DFT results

* HfS$_2$O$_6$ (P$\bar{3}$m1): rev-vdW-DF2 onset of strong absorption (10 per μm) 4.965 eV, reflectance at 589 nm 10.49 %, refractive index at 589 nm 1.958, extinction coefficient at 589 nm 0.000, refractive index at 193 nm 1.904, extinction coefficient at 193 nm 1.119
* ZnSiP2 (Pna21), +1.5% uniaxial strain along [100], other dimensions held: DFT (PBEsol) onset of strong absorption (10 per μm) 2.541 eV, reflectance at 589 nm 36.58 %, refractive index at 589 nm 4.060, extinction coefficient at 589 nm 0.079, refractive index at 193 nm 1.408, extinction coefficient at 193 nm 2.749; vs experiment: unstrained ZnSiP2 (I-42d): refractive index = 3.31 (at 600 nm, in the basal plane, 300 K)
* Na2LiSbSe4 (I-4), on the lattice of Na2LiPSe4: DD-r2SCANH onset of strong absorption (10 per μm) 3.393 eV, reflectance at 589 nm 17.90 %, refractive index at 589 nm 2.467, extinction coefficient at 589 nm 0.000, refractive index at 193 nm 2.473, extinction coefficient at 193 nm 1.923
* CuCNSe (P6$_3$mc), at the lattice parameters of CuCNS: HSE06 hybrid DFT onset of strong absorption (10 per μm) 4.130 eV, reflectance at 589 nm 15.68 %, refractive index at 589 nm 2.311, extinction coefficient at 589 nm 0.000, refractive index at 193 nm 1.781, extinction coefficient at 193 nm 1.238
* ordered Cd$_{0.8}$Zn$_{0.2}$S (I$\bar{4}$m2), -0.8% biaxial strain parallel to (001): DFT (PBEsol) onset of strong absorption (10 per μm) 2.737 eV, reflectance at 589 nm 21.55 %, refractive index at 589 nm 2.704, refractive index at 193 nm 2.090, extinction coefficient at 193 nm 1.836
* CaHfNb2O8 (I-4m2): DD-r2SCANH onset of strong absorption (10 per μm) 6.801 eV, reflectance at 589 nm 10.44 %, refractive index at 589 nm 1.955, extinction coefficient at 589 nm 0.000, refractive index at 193 nm 2.511, extinction coefficient at 193 nm 0.014
* AgSnTlS3 (Cmcm), +1.6% biaxial strain in the (001) plane: HSEsol onset of strong absorption (10 per μm) 2.017 eV, reflectance at 589 nm 33.71 %, refractive index at 589 nm 3.675, refractive index at 193 nm 1.463, extinction coefficient at 193 nm 1.848
* Pb3HgSe2Te2 (Amm2): HSE06 hybrid DFT onset of strong absorption (10 per μm) 1.782 eV, reflectance at 589 nm 47.43 %, refractive index at 589 nm 5.091, extinction coefficient at 589 nm 1.278, refractive index at 193 nm 1.244, extinction coefficient at 193 nm 1.659